Simulation summary

According to r2SCAN, Al8Co2Fe (space group Immm) has a Fe 3d electron count per atom (filled states) of 7.0, a Fe 3d-band center vs. EF (occupied states) of -2.24 eV, a Co 3d electron count per atom (filled states) of 8.1, a Co 3d-band center vs. EF (occupied states) of -1.98 eV, an Al 3p electron count per atom (filled states) of 2.2 and an Al 3p-band center vs. EF (occupied states) of -4.47 eV.

According to r²SCAN+rVV10, ReKBr6 (space group C2/c) has a K 3p electron count per atom (filled states) of 6.0, a K 3p-band center vs. EF (occupied states) of -12.52 eV, a Re 5d electron count per atom (filled states) of 5.1, a Re 5d-band center vs. EF (occupied states) of -3.35 eV, a Br 4p electron count per atom (filled states) of 5.3 and a Br 4p-band center vs. EF (occupied states) of -2.26 eV.